TiSiO4 (titanium orthosilicate) (No. 65), at a pressure of 20 GPa; r2SCAN (remark: without LO-TO splitting); top optical phonon: 957 cm-1
BaSeI (No. 71); PBEsol (remark: without LO-TO splitting); top optical phonon: 280 cm-1
Zn2CaSO6 (No. 148); PBEsol (remark: without LO-TO splitting); top optical phonon: 718 cm-1
YP5 (P21/m), +0.8% uniaxial strain along [010]; MACE-MPA-0 (machine-learned potential) (remark: without LO-TO splitting); top optical phonon: 367 cm-1